Computed values

compound; symmetry; theory; result
CaSiN2; Pna21; DFT (r2SCAN); "electrons per atom (filled shells, Si 3p) 1.2; band centre from the valence band top (filled shells, Si 3p) -4.43 eV; electrons per atom (filled shells, N 2p) 4.7; band centre from the valence band top (filled shells, N 2p) -2.47 eV"
Ho2CrS4; Pca21; DFT (r2SCAN); "electrons per atom (filled shells, Ho 5d) 1.8; electrons per atom (filled shells, Cr 3d) 4.7; band centre from the valence band top (filled shells, Cr 3d) -2.05 eV; electrons per atom (filled shells, S 3p) 4.8; band centre from the valence band top (filled shells, S 3p) -3.79 eV"
KOs2O6; P-1; DFT (r2SCAN); "electrons per atom (filled shells, K 3p) 6.0; band centre from the Fermi level (filled shells, K 3p) -12.86 eV; electrons per atom (filled shells, Os 5d) 5.3; band centre from the Fermi level (filled shells, Os 5d) -5.19 eV; electrons per atom (filled shells, O 2p) 4.8; band centre from the Fermi level (filled shells, O 2p) -4.62 eV"
HfRhCu4; #216; DFT (r2SCAN); "electrons per atom (filled shells, Hf 5d) 3.2; band centre from the Fermi level (filled shells, Hf 5d) -2.61 eV; electrons per atom (filled shells, Rh 4d) 8.5; band centre from the Fermi level (filled shells, Rh 4d) -2.05 eV; electrons per atom (filled shells, Cu 3d) 9.7; band centre from the Fermi level (filled shells, Cu 3d) -3.27 eV"
CICl2F3; #64; r²SCAN+rVV10; "electrons per atom (filled shells, F 2p) 4.9; band centre from the valence band top (filled shells, F 2p) -6.61 eV"
CaLaFeVO6; P1; r²SCAN+U; "electrons per atom (filled shells, La 5d) 1.2; band centre from the valence band top (filled shells, La 5d) -4.01 eV; electrons per atom (filled shells, La 4f) 0.2; band centre from the valence band top (filled shells, La 4f) -3.01 eV; electrons per atom (filled shells, Fe 3d) 5.6; band centre from the valence band top (filled shells, Fe 3d) -6.46 eV"
C8H9BO5; #2; r²SCAN+rVV10; "electrons per atom (filled shells, C 2p) 2.7; band centre from the valence band top (filled shells, C 2p) -4.46 eV; electrons per atom (filled shells, H 1s) 0.6; band centre from the valence band top (filled shells, H 1s) -5.64 eV; electrons per atom (filled shells, B 2p) 1.3; band centre from the valence band top (filled shells, B 2p) -4.69 eV"
NH4I3; #62; r²SCAN+rVV10; "electrons per atom (filled shells, N 2p) 4.2; band centre from the valence band top (filled shells, N 2p) -8.78 eV; electrons per atom (filled shells, H 1s) 0.5; band centre from the valence band top (filled shells, H 1s) -8.79 eV; electrons per atom (filled shells, I 5p) 5.2; band centre from the valence band top (filled shells, I 5p) -1.44 eV"
Ag2Mo2O5(SeO3)2; #15; DFT (r2SCAN); "electrons per atom (filled shells, O 2p) 4.8; band centre from the valence band top (filled shells, O 2p) -3.52 eV"
Y2Ni3AlSi4; P-4m2; DFT (r2SCAN); "electrons per atom (filled shells, Si 3p) 3.0; band centre from the Fermi level (filled shells, Si 3p) -3.83 eV"
La6Rh3P; #11; DFT (r2SCAN); "electrons per atom (filled shells, P 3p) 3.8; band centre from the Fermi level (filled shells, P 3p) -2.67 eV"
Ba2Ag3Zn4Al; #115; DFT (r2SCAN); "electrons per atom (filled shells, Al 3p) 3.2; band centre from the Fermi level (filled shells, Al 3p) -2.20 eV"
Ba2Sr4Ca5; #12; DFT (r2SCAN); "electrons per atom (filled shells, Ba 5p) 6.0; band centre from the Fermi level (filled shells, Ba 5p) -14.52 eV"
Ag5BrCl5; #12; DFT (r2SCAN); "electrons per atom (filled shells, Ag 4d) 9.8; band centre from the Fermi level (filled shells, Ag 4d) -2.54 eV; electrons per atom (filled shells, Br 4p) 5.5; band centre from the Fermi level (filled shells, Br 4p) -3.35 eV; electrons per atom (filled shells, Cl 3p) 5.6; band centre from the Fermi level (filled shells, Cl 3p) -2.99 eV"
Nb2VSb; #131; DFT (r2SCAN); "electrons per atom (filled shells, Sb 5p) 3.5; band centre from the Fermi level (filled shells, Sb 5p) -4.28 eV"
La5CoSn2; #55; DFT (r2SCAN); "electrons per atom (filled shells, Sn 5s) 1.4; band centre from the Fermi level (filled shells, Sn 5s) -6.88 eV; electrons per atom (filled shells, Sn 5p) 3.0; band centre from the Fermi level (filled shells, Sn 5p) -1.50 eV"
SrNb4O8; #8; DFT (r2SCAN); "electrons per atom (filled shells, Nb 4d) 3.0; band centre from the Fermi level (filled shells, Nb 4d) -5.33 eV; electrons per atom (filled shells, O 2p) 4.9; band centre from the Fermi level (filled shells, O 2p) -6.02 eV"
Sc2Cu5Zn12; R-3m; DFT (r2SCAN); "electrons per atom (filled shells, Sc 3d) 2.2; band centre from the Fermi level (filled shells, Sc 3d) -1.62 eV; electrons per atom (filled shells, Cu 3d) 9.8; band centre from the Fermi level (filled shells, Cu 3d) -3.33 eV; electrons per atom (filled shells, Zn 3d) 10; band centre from the Fermi level (filled shells, Zn 3d) -7.70 eV"
Y3Pd2Zn3; #189; DFT (r2SCAN); "electrons per atom (filled shells, Y 4d) 2.3; band centre from the Fermi level (filled shells, Y 4d) -2.14 eV; electrons per atom (filled shells, Pd 4d) 9.3; band centre from the Fermi level (filled shells, Pd 4d) -3.64 eV; electrons per atom (filled shells, Zn 3d) 10; band centre from the Fermi level (filled shells, Zn 3d) -7.24 eV"
La2ScMg; #99; DFT (r2SCAN); "electrons per atom (filled shells, La 5d) 2.5; band centre from the Fermi level (filled shells, La 5d) -0.97 eV; electrons per atom (filled shells, La 4f) 0.1; band centre from the Fermi level (filled shells, La 4f) -0.59 eV; electrons per atom (filled shells, Sc 3d) 1.8; band centre from the Fermi level (filled shells, Sc 3d) -0.81 eV"
PdPtSn; #194; DFT (r2SCAN); "electrons per atom (filled shells, Pd 4d) 9.4; band centre from the Fermi level (filled shells, Pd 4d) -2.77 eV; electrons per atom (filled shells, Pt 5d) 9.1; band centre from the Fermi level (filled shells, Pt 5d) -3.64 eV; electrons per atom (filled shells, Sn 5s) 1.4; band centre from the Fermi level (filled shells, Sn 5s) -8.47 eV"
K3GaCl6; Cmc21; r²SCAN+rVV10; "electrons per atom (filled shells, K 3p) 6.0; band centre from the valence band top (filled shells, K 3p) -11.77 eV; electrons per atom (filled shells, Ga 4s) 0.8; band centre from the valence band top (filled shells, Ga 4s) -9.00 eV; electrons per atom (filled shells, Ga 4p) 1.5; electrons per atom (filled shells, Cl 3p) 5.6"
Ca2MgAl3; R-3m; DFT (r2SCAN); "electrons per atom (filled shells, Al 3p) 2.9; band centre from the Fermi level (filled shells, Al 3p) -2.41 eV"
Sr3AlSn2; #62; DFT (r2SCAN); "electrons per atom (filled shells, Al 3p) 2.5; band centre from the Fermi level (filled shells, Al 3p) -2.68 eV; electrons per atom (filled shells, Sn 5s) 1.6; band centre from the Fermi level (filled shells, Sn 5s) -7.13 eV; electrons per atom (filled shells, Sn 5p) 3.9; band centre from the Fermi level (filled shells, Sn 5p) -1.67 eV"
Sc3AuC; #174; DFT (r2SCAN); "electrons per atom (filled shells, Sc 3d) 1.9; band centre from the Fermi level (filled shells, Sc 3d) -1.92 eV; electrons per atom (filled shells, Au 5d) 9.5; band centre from the Fermi level (filled shells, Au 5d) -5.15 eV; electrons per atom (filled shells, C 2p) 3.4; band centre from the Fermi level (filled shells, C 2p) -3.57 eV"
BiGa2CrO6; #15; r²SCAN+U; "electrons per atom (filled shells, Ga 4p) 0.8; band centre from the valence band top (filled shells, Ga 4p) -4.24 eV; electrons per atom (filled shells, Cr 3d) 4.0; band centre from the valence band top (filled shells, Cr 3d) -2.08 eV; electrons per atom (filled shells, O 2p) 5.0; band centre from the valence band top (filled shells, O 2p) -3.14 eV"
Mg2In5Ga2; #2; DFT (r2SCAN); "electrons per atom (filled shells, In 5s) 1.3; band centre from the Fermi level (filled shells, In 5s) -5.04 eV; electrons per atom (filled shells, In 5p) 2.0; band centre from the Fermi level (filled shells, In 5p) -3.42 eV; electrons per atom (filled shells, Ga 4s) 1.3; band centre from the Fermi level (filled shells, Ga 4s) -5.98 eV"
YbFeRhGe2; #119; DFT (r2SCAN); "electrons per atom (filled shells, Rh 4d) 8.4; band centre from the Fermi level (filled shells, Rh 4d) -3.00 eV; electrons per atom (filled shells, Ge 4s) 1.3; band centre from the Fermi level (filled shells, Ge 4s) -9.49 eV; electrons per atom (filled shells, Ge 4p) 2.9; band centre from the Fermi level (filled shells, Ge 4p) -3.58 eV"
CuNiPtS4; #74; DFT (r2SCAN); "electrons per atom (filled shells, S 3p) 4.6; band centre from the Fermi level (filled shells, S 3p) -4.14 eV"
PdGeTeO6; #163; DFT (r2SCAN); "electrons per atom (filled shells, Te 5s) 0.8; band centre from the valence band top (filled shells, Te 5s) -10.45 eV; electrons per atom (filled shells, Te 5p) 1.3; band centre from the valence band top (filled shells, Te 5p) -6.18 eV; electrons per atom (filled shells, O 2p) 5.0; band centre from the valence band top (filled shells, O 2p) -3.53 eV"
Tl3Pu2HfSe6; #12; r²SCAN+rVV10; "electrons per atom (filled shells, Hf 5d) 2.6; electrons per atom (filled shells, Se 4p) 4.5; band centre from the Fermi level (filled shells, Se 4p) -3.79 eV"
Ca2AgGe; #123; DFT (r2SCAN); "electrons per atom (filled shells, Ag 4d) 9.9; band centre from the Fermi level (filled shells, Ag 4d) -4.98 eV; electrons per atom (filled shells, Ge 4s) 1.8; band centre from the Fermi level (filled shells, Ge 4s) -8.03 eV; electrons per atom (filled shells, Ge 4p) 3.7; band centre from the Fermi level (filled shells, Ge 4p) -1.80 eV"